Simulation summary

MnPb₂TeO₆ (Fm-3m)
functional: r²SCAN+U
volume per atom: 13.3 Å3/atom

Ni₂MgSb (Fm-3m)
functional: r2SCAN meta-GGA
superconducting gap Δ: 0.20 meV
relative spread of the superconducting gap: 110 %
superconducting London penetration depth: 43 nm
SC coherence length (ξ): 440 nm
Sommerfeld constant γ including the electron-phonon factor (1 + λ): 5.9 mJ/(K² mol of formula units)
sum of the spin-up and spin-down DOS at the Fermi energy: 0.40 per eV per atom